Simulation summary

With r²SCAN, we obtain for C substituting for Si at the coincidence interface of Si-terminated NiSi2(111) with N-terminated TiN(111) (substituting for Si 0.6 Å from the interface plane, one solute atom per 0.88 nm², matched at 7:12 surface cells, rotated by 10.9°, TiN strained by -2.8% and -2.8%) (remark: not checked against measurements; an idealized interface, with no sites tried inside the TiN) a segregation energy from its most stable form, off the lattice sites beside an empty Si site, in bulk NiSi2 (negative if bound) of -1.39 eV.